Computed values

Q: What does r²SCAN-D4//ωB97X-D3(BJ) give for the gas-phase dissociative electron attachment e⁻ + TiCl3(SMe) → TiCl2(SMe) + Cl⁻ (remark: not checked against measurements)?
A: The thermodynamic threshold energy at 0 K is 0.75 eV.

Q: What does B2GP-PLYP-D3(BJ)//ωB97X-D3(BJ) give for the gas-phase dissociative electron attachment e⁻ + ZnMe(NMe2) → Zn(NMe2)⁻ + CH3 (remark: not checked against measurements)?
A: The thermodynamic threshold energy at 0 K is 1.81 eV.

Task: estimate the B2GP-PLYP-D3(BJ)//ωB97X-D3(BJ) result for the Cl⁻ + SiCl2(NCO)⁺ ion-pair channel of gas-phase SiCl3(NCO) under electron impact (remark: not checked against measurements).
Answer: thermodynamic threshold energy at 0 K 8.78 eV

Q: What does ωB97M-V//ωB97X-D3(BJ) give for the gas-phase dissociative electron attachment e⁻ + Hthd → (CH3)3CC(OH)CHCO⁻ (rearranged) + tBu (parent molecule: 2,2,6,6-tetramethyl-3,5-heptanedione (enol)) (remark: not checked against measurements)?
A: The thermodynamic threshold energy at 0 K is 0.76 eV.

Q: What does PBE0-D3(BJ)//ωB97X-D3(BJ) give for the ZrCl4⁺ + PH3 + 2e⁻ channel in electron ionization of gas-phase ZrCl4(PH3) (remark: not checked against measurements)?
A: The thermodynamic threshold energy at 0 K is 11.56 eV.

Q: What does PBE0-D3(BJ)//ωB97X-D3(BJ) give for the gas-phase dissociative ionization e⁻ + TaCl4(dmae) → TaCl4⁺ + dmae + 2 e⁻ (dmae: 2-dimethylaminoethoxo) (remark: not checked against measurements)?
A: The thermodynamic threshold energy at 0 K is 11.83 eV.

Task: estimate the ωB97M-V//ωB97X-D3(BJ) result for the reaction Ir(C2H4)(CO)(g) + e⁻ → Ir(C2H4)(g) + CO⁺(g) + 2e⁻ (remark: not checked against measurements).
Answer: thermodynamic threshold energy at 0 K 16.47 eV

Q: What does B2GP-PLYP-D3(BJ)//ωB97X-D3(BJ) give for MoBr4⁻ formation by electron attachment to gas-phase MoOBr4 with loss of a neutral oxygen atom (remark: not checked against measurements)?
A: The thermodynamic threshold energy at 0 K is 2.32 eV.

Q: What does ωB97M-V//ωB97X-D3(BJ) give for the gas-phase dissociative electron attachment e⁻ + Rh(MeCp)(C2H4)2 → Rh(MeCp)(C2H4)⁻ + C2H4 (remark: not checked against measurements)?
A: The thermodynamic threshold energy at 0 K is 0.60 eV.

Q: What does ωB97M-V//ωB97X-D3(BJ) give for the gas-phase dissociative ionization e⁻ + HfCpH → HfCp + H⁺ + 2 e⁻ (remark: not checked against measurements; a ground state's spin is unsure; spin-contaminated; a structure keeps a stray imaginary mode)?
A: The thermodynamic threshold energy at 0 K is 16.55 eV.

Task: estimate the CCSD(T)//ωB97X-D3(BJ) result for the gas-phase dissociative ionization e⁻ + SnMe3F → SnMe3 + F⁺ + 2 e⁻ (remark: not checked against measurements).
Answer: thermodynamic threshold energy at 0 K 22.71 eV

Task: estimate the ωB97M-V//ωB97X-D3(BJ) result for Cl-atom loss on electron ionization of gaseous ZrHCl2 (products: ZrHCl⁺ + Cl + 2 e⁻) (remark: not checked against measurements).
Answer: thermodynamic threshold energy at 0 K 12.36 eV